DFT results

Within r²SCAN, a Ge DB backed by three Ge atoms near the Ge(111)/GeO2 interface (at a depth of 0.8 Å in the Ge from interface 2) (remark: one site in one model; one charge is only metastable; the same calculation in HSE06 failed its lab check on Si and SiC) is found to have a transition level above valence band of Ge (+1/0) of -0.39 eV and a transition level above valence band of Ge (0/-1) of -0.03 eV.